DFT results

BaInGa2Ge (C2) by PBEsol → average DOS within approximately ±0.4 eV of the Fermi level 0.365 states/eV per atom